Simulation summary

Within r²SCAN, cubic hafnium vanadate in Pa3̄ is found to have an optical dielectric constant of 3.77, an ionic contribution to the dielectric constant of 10.7, an optical index n of 1.94, a double refraction of 0.000, a below-gap reflectance of 0.102 and a high-frequency polarizability α_∞ of 20.0 Å³ per formula unit.
tetragonal MoNbSnO₆ in P4₂nm was studied in HSE, where its optical dielectric constant equals 5.45, its optical index n equals 2.34, its double refraction equals 0.162, its below-gap reflectance equals 0.160 and its high-frequency polarizability α_∞ equals 15.5 Å³ per formula unit.